Q: What does rev-vdW-DF2 give for an ordered monolayer of the thiol C10H5F17S (R-SH → RS* + H*, R = 1H,1H,2H,2H-perfluorodecyl, H* on a surface anion) on uncovered β-Ga2O3 (010) surface (1.46 molecules per nm², 1 per cell) (remark: this kind of calculation missed its lab check; such tilts were far too large)?
A: The tilt of the tails from the surface normal is 72 degrees.